First-principles data

rev-vdW-DF2 predicts that SiMe3(OMe) adsorbed on Ru(0001), with a quarter layer of O in hcp hollows (2×2) (coverage 0.99 per nm², intact) has a d_min(H_ads-Ru_surf) of 2.07 Å.